| Crystal | Space group | System | measured | Theory | Remark | Result |
|---|---|---|---|---|---|---|
| IrBaSiO$_{6}$ | P312 | - | - | DFT (LDA) | - | density of states within about 0.2 eV of the Fermi energy 0.761 states/eV per atom; spin polarization P close to the Fermi level 3.09 %; highest spin moment of any atom 0.082 μB |
| CsKPdI3Cl | Pm | - | - | SevenNet-l3i5 (machine-learned potential) | - | Hill shear modulus 3.76 GPa; isotropic Young's modulus in the Voigt–Reuss–Hill (VRH) scheme 9.58 GPa; Γ-point frequency of the computational cell's topmost phonon branch 245.1 1/cm; mixing enthalpy with respect to Pmmm CsKPdCl$_{4}$ and Pmmm CsKPdI$_{4}$ -2.309 meV atom⁻¹; Poisson's ratio (Hill) 0.275; longitudinal sound speed in the polycrystalline material 1.822 km/s |
| CsCl-type strontium telluride | - | - | - | DFT-HSE06 | without LO-TO splitting | maximum zone-center phonon frequency (no LO-TO splitting) 75 1/cm |
| PtPbF6 | R-3 | - | - | AK13 | - | hole effective mass m$_{h}$* harmonically averaged over directions 2.639 m0 |
| AsNO | Cc | with the lattice vectors of PNO | - | B1WC | - | calculated direct band gap 4.865 eV |
| Al$_{3}$Cu$_{3}$SiSe$_{8}$ | P-4 | - | - | optPBE-vdW | - | average electron effective mass 0.16 m0 |
| CuLi$_{5}$O$_{4}$ | C2/m | ε$_{biax}$ = -1% in the (100) plane | - | DFT-r2SCAN | without LO-TO splitting | maximum zone-center phonon frequency (no LO-TO splitting) 660 1/cm |
| ZnSrSi$_{2}$N$_{4}$ | I-4 | - | - | PET-OMAD-S+D3(BJ) (machine-learned potential) | - | volume 11 Å³/atom |
| WC-type molybdenum phosphide | - | - | - | PBEsol+SOC | - | density of states within about 0.4 eV of the Fermi energy 0.416 states/eV per atom |
| Li$_{2}$RbCsSe$_{2}$ | P4mm | - | - | mBEEF | - | hole effective mass m$_{h}$* harmonically averaged over directions 1.085 m0 |
| ZnCdSn3O8 | Cm | - | - | DFT-HSE06 | - | average electron effective mass 0.27 m0 |
| GaLaSe$_{2}$ | P2$_{1}$ | ε$_{biax}$ = +1% in the (001) plane | - | DFT-r2SCAN | - | lowest zone-center optical phonon frequency (negative if imaginary) 60.75 1/cm |
| AlNiCoNb | F-43m | 1.5 GPa | - | DFT-HSE06 | - | density of states within about 0.2 eV of the Fermi energy 0.397 states/eV per atom; spin polarization P close to the Fermi level -4.07 %; highest spin moment of any atom 1.799 μB |
| GaCu$_{2}$Ti | F-43m | - | - | HISS | - | volume 13 Å³/atom |
| Y$_{5}$B | R-3m | - | - | DFT-r2SCAN | without LO-TO splitting | maximum zone-center phonon frequency (no LO-TO splitting) 430 1/cm |
| Ti4N3 | Cmmm | - | - | vdW-DF2 | - | density of states within about 0.2 eV of the Fermi energy 0.606 states/eV per atom |
| HfSn3S6Se2 | R-3m | - | - | LC-ωPBE+SOC | - | calculated energy gap 5.7 eV |
| B$_{3}$As$_{2}$Sb | Imm2 | - | - | OFR2 | - | volume 15 Å³/atom |
| NaPS | P2$_{1}$/m | - | - | DFT-r2SCAN | - | volume 22 Å³/atom |
| barium metaniobate | C2/m | - | - | DFT-PBEsol | - | E$_{f}$ -2.9 eV atom⁻¹ |
| hexagonal tungsten disilicide | P6$_{4}$22 | - | WSi2 (hexagonal, P6222): band gap = 0.4 eV (film, thermal gap from intrinsic region above 800 K, metastable phase, sheet resistivity vs temperature) | MS-PBEl | doubtful: the gap is so narrow that the bands may be crossed or inverted | calculated energy gap 0.1 eV |
| NiNb$_{4}$ | Fmmm | 12 GPa | - | DFT-HSE06 | - | lowest zone-center optical phonon frequency (negative if imaginary) 76.32 1/cm |
| cubic double perovskite BiLuBa$_{2}$O$_{6}$ | - | - | - | r2SCAN0 | - | calculated energy gap 4.5 eV |
| Bi$_{2}$CaSrO$_{6}$ | R3 | ε$_{biax}$ = -0.75% in the (10-10) plane | - | DFT-PBEsol | - | lowest zone-center optical phonon frequency (negative if imaginary) 93.67 1/cm; average ε$_{∞}$ 5.136; isotropically averaged refractive index n(λ → ∞) 2.266 |